r2SCAN gives monoclinic Hf$_3$Cu$_2$Zn$_4$ [C2/m] a wavelength of the dip in R(λ) of 410 nm and a reflectivity at the bottom of the spectral dip of 40 %. r2SCAN predicts that orthorhombic Cr$_2$MnRu [Pmmm] has a wavelength of the dip in R(λ) of 550 nm and a reflectivity at the bottom of the spectral dip of 52 %. r2SCAN predicts that orthorhombic Cu$_2$SnS$_3$ [Cmc2$_1$] has a wavelength of the dip in R(λ) of 480 nm and a reflectivity at the bottom of the spectral dip of 24 %. r2SCAN gives hexagonal La$_3$Mg$_3$Pd$_2$Au [P$\bar{6}$2m] a wavelength of the dip in R(λ) of 400 nm and a reflectivity at the bottom of the spectral dip of 43 %. r2SCAN predicts that orthorhombic NdPdCd$_2$ [Cmcm] has a wavelength of the dip in R(λ) of 670 nm and a reflectivity at the bottom of the spectral dip of 50 %. r2SCAN predicts that hexagonal Ti$_3$RhC$_2$ [P6$_3$/mmc] has a wavelength of the dip in R(λ) of 480 nm and a reflectivity at the bottom of the spectral dip of 46 %. r2SCAN gives tetragonal Y$_2$Cu$_3$AuAl$_4$ [P$\bar{4}$m2] a wavelength of the dip in R(λ) of 520 nm and a reflectivity at the bottom of the spectral dip of 38 %. r2SCAN+rVV10 gives hexagonal Sr$_3$PdSn$_3$Bi$_2$ [P$\bar{6}$2m] a wavelength of the dip in R(λ) of 670 nm and a reflectivity at the bottom of the spectral dip of 42 %. r2SCAN predicts that orthorhombic Ca$_3$Zn$_2$In$_9$ [Immm] has a wavelength of the dip in R(λ) of 610 nm and a reflectivity at the bottom of the spectral dip of 66 %. r2SCAN gives Ba2Mg4GaGe3 [P-4m2] a wavelength of the dip in R(λ) of 620 nm and a reflectivity at the bottom of the spectral dip of 36 %. r2SCAN predicts that orthorhombic TiCr$_5$ [Cmmm] has a wavelength of the dip in R(λ) of 470 nm and a reflectivity at the bottom of the spectral dip of 49 %. r2SCAN predicts that tetragonal La$_2$Pd$_3$CuSn$_4$ [P$\bar{4}$m2] has a wavelength of the dip in R(λ) of 440 nm and a reflectivity at the bottom of the spectral dip of 36 %. r2SCAN gives RaTc2P2 [I4/mmm] a wavelength of the dip in R(λ) of 450 nm and a reflectivity at the bottom of the spectral dip of 31 %. r2SCAN predicts that cubic Ra$_2$CeIrO$_6$ [Fm$\bar{3}$m] has a wavelength of the dip in R(λ) of 450 nm and a reflectivity at the bottom of the spectral dip of 12 %. r2SCAN predicts that monoclinic Ca$_5$Al$_2$Sn$_5$ [C2/m] has a wavelength of the dip in R(λ) of 650 nm and a reflectivity at the bottom of the spectral dip of 52 %. r2SCAN predicts that tetragonal MgHf$_4$Rh$_5$ [P4/mmm] has a wavelength of the dip in R(λ) of 440 nm and a reflectivity at the bottom of the spectral dip of 34 %.